Simulation summary

Compound & Symmetry & System & Method & Remark & Result & lab value \\
\hline
Fe$_{13}$Pt$_{3}$ & P4/mmm & at the lattice parameters of Fe$_{13}$Co$_{3}$ & AM05 & - & density of states within about 0.4 eV of the Fermi level 1.023 states/eV per atom; spin polarisation near the Fermi level -17.42 %; largest spin moment on one atom 2.438 μB & - \\
KScTi2O6 & P4/mmm & - & MACE-MPA-0 (machine-learned potential) & - & energy of formation -2.93 eV/atom & - \\
Li6CuZn & P-6m2 & - & optB88-vdW & doubtful: the cell may not be fully relaxed & volume 16.0 Å³/atom & - \\
Hf$_{3}$Cr$_{3}$C$_{4}$ & P3m1 & - & MACE-MPA-0 (machine-learned potential) & without LO-TO splitting & top optical phonon 556 cm-1 & - \\
Ge$_{2}$C & P3m1 & - & r²SCAN+rVV10 & - & density of states within about 0.4 eV of the Fermi level 0.263 states/eV per atom & - \\
HfZrGe$_{2}$O$_{8}$ & I-4 & - & SevenNet-l3i5 (machine-learned potential) & - & bulk modulus 212 GPa & - \\
wurtzite AlP & - & - & GGA-PBE & - & volume 20.9 Å³/atom & - \\
Co3Pd4Ni3 & Cm & - & EAM (force field) & without LO-TO splitting & top optical phonon 267 cm-1 & - \\
In$_{3}$AlB$_{2}$N$_{6}$ & P31m & - & PET-OMat-S (machine-learned potential) & - & volume 11.5 Å³/atom & - \\
TaSi & Cmmm & - & LAK & doubtful: it includes the strain energy of another functional's geometry & energy of formation -0.13 eV/atom & - \\
KTlBr2 & P-3m1 & - & GGA-PBE & - & elastic Debye temperature 119.9 K & - \\
TiNb$_{2}$CN$_{2}$ & P3m1 & - & PET-OMAD-S (machine-learned potential) & - & elastic constant C44 171.6 GPa; Poisson's ratio (Hill average) 0.286; longitudinal speed of sound in a polycrystal 7.972 km/s; transverse speed of sound in a polycrystal 4.367 km/s; elastic Debye temperature 665.8 K & - \\
Ge3Si & P-6m2 & - & PET-OMAD-S (machine-learned potential) & - & volume 22.0 Å³/atom & - \\
Mo3ReS8 & P-6m2, #187 & +3% (0001) biaxial strain, out-of-plane dimension fixed & PBE+D3(BJ) & - & theoretical band gap 0.00 eV & - \\
YGa2AlN4 & Pm & - & RPBE & doubtful: it includes the strain energy of another functional's geometry & energy of formation -0.59 eV/atom & - \\
InGaNAs & P3m1 & - & MACE-MPA-0 (machine-learned potential) & - & bulk modulus 77 GPa & - \\
MnFePtCo & P4mm & - & GGA-PBE & - & net moment 2.15 μB/atom & - \\
Ir$_{8}$GeSi$_{7}$ & Cm & - & LDA & - & density of states within about 0.4 eV of the Fermi level 0.449 states/eV per atom & - \\
BiPTa$_{2}$O$_{4}$S$_{4}$ & - & 2D sheet & LAK & doubtful & electron affinity 3.73 eV & - \\
TiWN2 & P-6m2 & - & LDA & - & density of states within about 0.2 eV of the Fermi level 0.236 states/eV per atom; mean Fermi velocity 2.355 10⁵ m/s & - \\
BaTiO3 & I4/m & - & HSE & - & theoretical smallest direct gap 4.006 eV & BaTiO3 (tetragonal, P4mm): smallest direct gap = 3.05 eV (single crystal, 298 K, from k^2 extrapolation, optical absorption edge) \\
Zr2TaNbN4 & Pmm2 & +1% biaxial strain in the (001) plane & PET-MAD-S 1.6 (machine-learned potential) & - & volume 11.5 Å³/atom & - \\
SrCuP & P6$_{3}$/mmc & - & r²SCAN & doubtful & density of states within about 0.2 eV of the Fermi level 0.041 states/eV per atom & - \\
cubic Sr$_{2}$NiMoO$_{6}$ & - & (001) plane strained biaxially by -1% & PET-OMat-S (machine-learned potential) & - & energy relative to the unstrained cell 2.037 meV/atom; mean in-plane stress, positive in tension -2.596 GPa & - \\
Fe$_{2}$PtNi & Cmmm & (010) plane strained biaxially by -2% & GGA-PBEsol & - & lattice constant a 5.034 Å; lattice constant b 7.475 Å; lattice constant c 2.560 Å; density 12.60 g/cm³; mean distance to the nearest neighbour 2.517 Å; shortest distance from Fe to its first shell of neighbours 2.517 Å & - \\
GaAlP$_{2}$ & P3m1 & - & GGA-PBE & doubtful & mean electron mass 0.15 m_e & - \\
TaNb$_{3}$S$_{7}$Te & Cm & - & r²SCAN+rVV10 & - & theoretical band gap 0.00 eV & - \\
W2Mo2STe7 & - & sheet, +1.5% biaxial strain in its plane & LDA & doubtful & work function 4.74 eV & - \\
In$_{3}$P$_{2}$As & P3m1 & (0001) plane strained biaxially by -2% & SevenNet-0 (machine-learned potential) & - & volume 26.7 Å³/atom & - \\
high-temperature hexagonal CsCuCl$_{3}$ & - & - & GGA-PBE & - & density of states within about 0.2 eV of the Fermi level 0.819 states/eV per atom; spin polarisation near the Fermi level -98.55 %; largest spin moment on one atom 0.539 μB & CsCuCl3 (hexagonal, P6122): ordered moment = 0.58 μB (for Cu, 4.2 K) \\
Sn$_{3}$As$_{4}$ & P6$_{3}$/m & - & SCAN & - & density of states within about 0.4 eV of the Fermi level 0.241 states/eV per atom & - \\
Ga3AlO6 & Cm & -0.75% biaxial strain in the (010) plane & GGA-PBEsol & - & longest distance from Al to its first shell of neighbours 1.801 Å; strain normal to the (010) plane 0.448 % & - \\